Computed values

detailed balance with unit sticking on r²SCAN+rVV10//rev-vdW-DF2 gives CH3CH2CH3 adsorbed on Ni/Si-terminated NiSi(010) (axes b < a < c) (remark: the same calculation in rev-vdW-DF2 missed its lab check on binding energies) a log10 of the desorption rate constant in s⁻¹ (200 °C) of 11.7, a log10 of the desorption rate constant in s⁻¹ (300 °C) of 12.2 and a log10 of the desorption rate constant in s⁻¹ (400 °C) of 12.5.

r²SCAN+rVV10 predicts that one He atom in sp²-bonded amorphous BN (saddle-point configuration at one amorphous cell's B6N6 ring bottleneck, nearest atom 1.81 Å from the center in the gas-free matrix, minimum penetrant–matrix distance He–N 2.02 Å) (remark: the glass is a bond-switching model) has a harmonic wavenumber of the guest with the glass held still (highest mode) of 950 cm-1 and a harmonic wavenumber of the guest with the glass held still (2nd highest mode) of 620 cm-1.

HSE gives a cerium-on-yttrium substitution (Ce(Y)) in bixbyite yttria (substitutional site 8a, coordination number 6 with O ligands, mean bond length at the site 2.28 Å) (remark: less sure for a partly filled d or f shell; the host's gap may be too narrow; not checked against measurements) a transition level above valence band (+1/0) of 3.11 eV and a transition level below conduction band (+1/0) of 2.54 eV.

transition-state theory on r²SCAN+rVV10 gives a single Mo adatom on Rh(1 ML, pseudomorphic)/Ir(111) (remark: not checked against measurements; the program warned about an electronic state; the added element's arrangement is assumed) a rate per path of hopping in the easiest direction (25 °C) of 8300 s⁻¹, a rate per path of hopping in the easiest direction (100 °C) of 450000 s⁻¹, a rate per path of hopping in the easiest direction (250 °C) of 4.2e+07 s⁻¹ and a rate per path of hopping in the easiest direction (400 °C) of 5.2e+08 s⁻¹.

rev-vdW-DF2 predicts that an adlayer of atomic C on Si-terminated NbSi2(10-12) (1.53 nm² cell) (remark: the surface itself rearranges) has a work function (2.0 per nm²) of 4.81 eV, a mean Bader charge per adsorbate (2.0 per nm²) of -2.06 e, a work function (3.9 per nm²) of 4.91 eV, a mean Bader charge per adsorbate (3.9 per nm²) of -1.98 e, a work function (10.4 per nm²) of 4.68 eV and a mean Bader charge per adsorbate (10.4 per nm²) of -2.13 e.

r²SCAN gives a lithium-on-cobalt substitution (Li(Co)) in cobalt disilicide (Fm-3m) a Bader charge of Li of 0.78 e, a magnetic moment of Li of 0.0 μB, a relaxation volume of 3.9 Å³ and a shortest Li-Si distance of 2.38 Å.

r²SCAN gives an In atom (with a share of the trapped electrons; neighbours O at 2.18, 2.19, 2.30, 2.30 and 2.32 Å; nearest metal Ga at 3.15 Å; 3.68 Å from the defect) at interstitial H (charge -1; as a hydroxyl; nearest metals Ga at 2.4 Å, In at 2.5 Å, In at 2.8 Å, In at 3.2 Å and Zn at 3.3 Å) in amorphous InGaZnO4 (cooled at 3 K/ps) (remark: not checked against measurements; a learned potential made the glass; it may ionize in a larger cell; metals trap two of the electrons, and in HSE06 such forms are almost never as stable as charge +1; includes a lasting rearrangement of the glass; without the cell's charged background, about 0.2 eV higher per unit of positive charge; with the core hole its sign may differ) an initial-state In 1s binding-energy shift (relative to its element's mean in the defect-free film) of -0.06 eV and an initial-state In 1s binding-energy shift (relative to the same atom without the defect) of 0.38 eV.

harmonic transition-state theory on rev-vdW-DF2 predicts that CH3CHCH2(ads) → CH3CHCH(ads) + H(ads) on Si-terminated C54-phase TiSi2(111) (remark: this method missed its lab check on barriers) has a log10 of the forward rate constant in s⁻¹ (200 °C) of 7.0, a log10 of the forward rate constant in s⁻¹ (300 °C) of 8.1, a log10 of the forward rate constant in s⁻¹ (400 °C) of 8.9, a log10 of the backward rate constant in s⁻¹ (300 °C, per site at unit coverages) of 6.9 and a log10 of the reaction probability per collision from the gas (300 °C) of -3.7.

rev-vdW-DF2 gives I in place of one Ta atom 0.8 Å below the Si-terminated TaSi2(10-12) surface (I relaxes off the site) (remark: a host atom moved far off its site) a height of I above the clean surface's top atoms of 0.98 Å, a displacement of I from the lattice site of 2.11 Å, a distance from I to the nearest Si of 2.80 Å, a distance from I to the nearest Ta of 2.96 Å, a Bader charge of I of -0.32 e and a largest displacement of a host atom of 1.33 Å.

HSE06-D3(BJ)//r²SCAN+rVV10 with a CCSD(T) cluster correction predicts that the reaction H* + H* → H2(g) (recombinative desorption) at two bonded surface atoms (Si-H and Si-H) on H-terminated Si(110) (1.25 nm² slab cell) (remark: r2SCAN+rVV10 missed its lab check on barriers) has an activation barrier of 3.08 eV and a reverse barrier (from the adsorbed products) of 0.86 eV.

PBEsol + Landauer transport gives the hcp Ru(0001) / 3 atomic planes of Ta-terminated rock-salt TaN(111) / CsCl-type NiAl(110) junction (stack listed bottom to top, 21:16:11 surface unit cells, maximum strain 2.9%, twist between close-packed rows of successive crystals 11° then 11°) (remark: the same calculation in r2SCAN missed its lab check on sharp joins of pure metals; an idealized interface) a specific resistance of 1.45 fΩ m², a mean electron reflection probability (incident from the lower Ru) of 73.6 %, a mean electron reflection probability (incident from the upper NiAl) of 56.3 % and a Landauer conductance per area of 0.4474 ×10¹⁵ S/m².

r²SCAN predicts that the superlattice extrinsic stacking fault on (111) in Cu3Au (Pm-3m) (1/3[-1-12] shear on each of two adjacent planes) (remark: this method missed its lab check) has a fault energy of 38.2 mJ/m².

ωB97M-V//ωB97X-D3(BJ) gives ion-pair production in the gas phase (e + Al(OAc)3 → Al(OAc)2⁺ + OAc⁻ + e) (remark: not checked against measurements) a thermochemical threshold energy at 0 K of 8.24 eV.

r²SCAN gives a Zn atom (bonded to 4 O; 3.57 Å from the defect) at an O vacancy holding one H (charge +1; as H on metal; the missing O was bonded to 2 Ga and 1 Zn; nearest metals Ga at 1.9 Å, Zn at 1.9 Å, Ga at 2.4 Å, Ga at 3.7 Å and Zn at 3.9 Å) in In-Ga-Zn oxide (amorphous, 1:3:2 metal atomic ratio) (remark: such values missed their lab check; a learned potential made the glass) a quadrupole coupling C_Q of ⁶⁷Zn of -14.8 MHz and a field-gradient asymmetry η of 0.73.

CCSD(T)//ωB97X-D3(BJ) gives the gas-phase dissociation Zn(NHtBu) → Zn + NHtBu (remark: not checked against measurements) a bond dissociation energy at 0 K of 0.94 eV.

r²SCAN+rVV10 gives wurtzite AlN with Li on 12.5% of the cation sites and Si on 25% of the cation sites (stress-free, one quasi-random Al30Si12Li6N48 cell, single domain) (remark: not checked against measurements) a piezoelectric constant e33 of 1.48 C/m², a piezoelectric constant e31 of -0.50 C/m², a piezoelectric constant e15 of -0.26 C/m² and a piezoelectric constant e31,f of a clamped film of -0.91 C/m².

scalar-relativistic r²SCAN gives a single gas-phase pair of neutral Na and Br atoms (lowest electronic state identified) a highest occupied orbital energy (1.1 Å apart) of -4.55 eV, a highest occupied orbital energy (1.2 Å apart) of -4.52 eV, a highest occupied orbital energy (1.3 Å apart) of -4.56 eV, a highest occupied orbital energy (1.4 Å apart) of -4.65 eV, a highest occupied orbital energy (1.5 Å apart) of -4.84 eV and a highest occupied orbital energy (1.6 Å apart) of -5.12 eV.

rev-vdW-DF2 predicts that acetone adsorbed on bare Ru(0001) (molecular adsorption, coverage 0.99 nm⁻²) has a shortest bond from adsorbate C to surface Ru of 2.14 Å.

RPBE on rescaled rev-vdW-DF2 geometries predicts that ruthenium substituting for a single nickel atom 0.7 Å beneath the nickel-terminated (100) surface of delta-Ni2Si (b < a < c setting) (remark: the same calculation in rev-vdW-DF2 missed its lab check on pure metals) has a segregation energy (from the like site 3.8 Å deep, negative if this site is favored) of 0.31 eV.

HSE predicts that a rhenium-on-silicon substitution (Re(Si)) in alpha-quartz silicon dioxide (charge -1, spin 2, about C2 symmetry, nucleus: O with 1 Si at 1.58 Å and 1 Re at 1.97 Å, 1.97 Å from the atom with the most spin, mean of 2 alike) (remark: the ground state is unsure) has an isotropic ¹⁷O hyperfine coupling a of -4.48 MHz, an axial ¹⁷O hyperfine coupling b (A∥ = a + 2b) of 2.52 MHz, a quadrupole coupling eQVzz/h of ¹⁷O of -3.83 MHz, a field-gradient asymmetry η of 0.58, a net spin on the atom (in its Voronoi cell) of 0.176 electrons and a net s spin on the atom (in its PAW sphere) of 0.002 electrons.

DD-PBE0 gives the N_O defect in a-In-Ga-Zn-O with a cation ratio of In:Ga:Zn = 2:3:1 (EF at the CBM, chemical potentials referenced to ½N2 and ½O2) (remark: a learned potential made the glass; not checked against measurements, and a related check on crystals missed) a standard deviation over sites of the formation energy (charge +1) of 0.47 eV and a standard deviation over sites of the formation energy (charge -1) of 0.17 eV.

ωB97M-V/C-PCM//B3LYP-D4 predicts that the aqueous cleavage of the Si-N bond of Si(NH2)2(OH)-NHSiH3 (a cluster model of silicon nitride) by acetic acid (extra explicit waters: 3, etchant: 1 M, mechanism: associative) (remark: this method missed its lab check) has a Gibbs energy of the fourth transition state relative to the separated reactants (Si-O forms, 25 °C) of 15.8 kJ/mol, a Gibbs energy of the fourth intermediate relative to the separated reactants (adduct, 25 °C) of -11.9 kJ/mol, a Gibbs energy of the fifth transition state relative to the separated reactants (H transfer, 25 °C) of 26.9 kJ/mol, a Gibbs energy of the fifth intermediate relative to the separated reactants (adduct, 25 °C) of 25.9 kJ/mol, a Gibbs energy of the sixth transition state relative to the separated reactants (H transfer, 25 °C) of 33.9 kJ/mol and a Gibbs energy of the sixth intermediate relative to the separated reactants (adduct, 25 °C) of 22.5 kJ/mol.

PBE0-D3(BJ) predicts that the gas-phase reaction MoO(OtBu)4 → MoO(OH)(OtBu)3 + Me2C=CH2 has a magnitude of the transition state's imaginary frequency of 418 cm-1, a C-H distance in the transition state (breaking bond) of 1.168 Å, a O-C distance in the transition state (breaking bond) of 2.891 Å and a O-H distance in the transition state (forming bond) of 1.660 Å.

LAK + Boltzmann transport with a constant relaxation time predicts that ZrTiAs (I4/mmm) (r2SCAN structure) (remark: the same calculation in r2SCAN missed its lab check on Hall coefficients for a constant mean free path; so anisotropic that a polycrystal's value can lie far from the mean) has an ordinary weak-field Hall coefficient at 295 K (negative if electron-like) (field along a) of 19.5 ×10⁻¹⁰ m³/C, an ordinary weak-field Hall coefficient at 295 K (negative if electron-like) (field along c) of 1.25 ×10⁻¹⁰ m³/C and an ordinary weak-field Hall coefficient at 295 K (negative if electron-like) (averaged over directions) of 13.4 ×10⁻¹⁰ m³/C.

GGA-PBEsol predicts that silicon at an interstitial site (Si(i)) in diamond-cubic germanium (charge-neutral) (remark: from a small supercell, whose images affect the defect strongly; the host's gap nearly or wholly closes in this functional) has a stretching force constant between Si and Ge (the nearest Ge) of 6.9 eV/Å², a stretching force constant between Si and Ge (the 2nd nearest Ge) of 3.9 eV/Å², a stretching force constant between Si and Ge (the 3rd to 4th nearest Ge) of 3.4 eV/Å² and a stretching force constant between Si and Ge (the 5th to 7th nearest Ge) of 0.8 eV/Å².

r²SCAN gives Zr on Mo's site at the coherent twin boundary on (112) in molybdenum (Im-3m) a Bader charge of Zr (on the site nearest the fault plane) of 1.23 e, a distance from Zr to its nearest atom (on the site nearest the fault plane) of 2.796 Å, a Bader charge of Zr (far from the fault) of 1.20 e, a distance from Zr to its nearest atom (far from the fault) of 2.777 Å and a relaxation volume (far from the fault) of 4.8 Å³.

r²SCAN predicts that an In atom (bonded to 6 O; to 7 O without the defect; 3.28 Å from the defect) at interstitial H (charge -1; as a hydroxyl; nearest metals Ga at 2.4 Å, Ga at 2.5 Å, In at 2.7 Å, In at 2.7 Å and Ga at 2.7 Å) in a-In-Ga-O (cation ratio In:Ga = 1:1) (remark: such values missed their lab check, which had only other elements; a learned potential made the glass; metals trap two of the electrons, and in HSE06 such forms are almost never as stable as charge +1; includes a lasting rearrangement of the glass) has a quadrupole coupling C_Q of ¹¹⁵In of -166 MHz and a field-gradient asymmetry η of 0.30.

unimolecular rate theory on CCSD(T)//PBE0-D3(BJ) gives gaseous CH3C(O)CHCCH2 (partial pressure 10 Pa in 100 Pa of N2) (remark: the same calculation in ωB97M-V missed its lab check on main-group rates; faster routes may be missing) a log10 of an upper bound on the total one-step unimolecular decomposition rate in s⁻¹ (100 °C) of -24.5, a log10 of an upper bound on the total one-step unimolecular decomposition rate in s⁻¹ (200 °C) of -15.2, a log10 of an upper bound on the total one-step unimolecular decomposition rate in s⁻¹ (300 °C) of -9.1, a log10 of an upper bound on the total one-step unimolecular decomposition rate in s⁻¹ (400 °C) of -4.8 and a temperature at which an upper bound on the total one-step unimolecular decomposition rate reaches 0.01 s⁻¹ of 495 °C.

transition-state theory on rev-vdW-DF2//r²SCAN+rVV10 (no better than guessing on published processes) gives the initial uptake of MoOCl4 with no inhibitor on clean molybdenum (110) versus OH-terminated amorphous TiO2 (4.1 OH/nm²) (precursor pressure at the surface 10 Pa) (remark: this method missed its lab check on sticking probabilities; first steps on ideal surfaces, not a film's selectivity; one patch of a glass that a learned potential made; this approach missed its lab check on selectivity; uptake on Mo(110) may be too high) a log10 of the uptake rate on Mo(110) over that on TiO2 (250 °C) of 0.9, a log10 of the uptake rate on Mo(110) over that on TiO2 (400 °C) of 1.8 and a log10 of the uptake rate on Mo(110) over that on TiO2 (550 °C) of 2.3.

r²SCAN gives polar orthorhombic (Pca21) ZrO2 with Zn on 3.12% of the cation sites and compensating vacancies on 1.56% of the O sites ((111) film at +2% biaxial strain, one quasi-random Zr31ZnO63 cell, single domain, axis 1 the long one and 3 along the polarization as counted from fluorite) (remark: not checked against measurements) an elastic constant C11 of 237 GPa, an elastic constant C22 of 351 GPa, an elastic constant C33 of 359 GPa, an elastic constant C23 of 111 GPa, an elastic constant C13 of 62 GPa and an elastic constant C12 of 82 GPa.

r²SCAN+rVV10 gives the reaction N-Ti(NMe2)3* + NH3 → N-Ti(NH2)(NMe2)2* + HNMe2 (co-reactant's ligand exchange; following N-H* + Ti(NMe2)4 → N-Ti(NMe2)3* + HNMe2; the grafted Ti is bonded to one NH of the surface) on NH2/NH-terminated β-Si3N4(0001) (6.0 NH2 nm⁻², 6.0 NH nm⁻²) (1.50 nm² slab cell) a zero-point correction to the activation barrier (from the adsorbed state) of -0.17 eV, a zero-point correction to the transition-state energy (relative to the separated reactants) of -0.05 eV, a zero-point correction to the adsorption energy before reaction of 0.12 eV and a zero-point correction to the reaction energy (from the separated reactants to the separated products) of 0.03 eV.

DD-PBE0 on r²SCAN+rVV10 geometries predicts that an anatase TiO2 supercell of 8 formula units with 2 Ti replaced by Al and 1 O vacancy (lowest arrangement found, (101) film at -2% biaxial strain, space group P-1) (remark: not checked against measurements; the anatase cell is partly reconstructed; functionals give different space groups; for one orientation of the dopants) has a computed band gap of 4.4 eV.